First-principles data

monoclinic Nb2AgO6 (P21/c) by DFT (r2SCAN) → average spin moment per Ag atom including induced moments 0.79 μB
cubic ThRa6O8 (Fm-3m) by hybrid DFT (HSE06) → calculated energy gap 3.57 eV
C8H12HgN2S2 (C2/c) by hybrid DFT (HSE06) → calculated energy gap 3.15 eV
tetragonal Er2P3N7 (P-421m) by r2SCAN shifted to the HSE06 gap → long-wavelength refractive index 2.15, ε∞ 4.61, index of refraction at 589 nm 2.19, Δn (long-wavelength limit) 0.079, birefringence at 589 nm 0.086, νd 42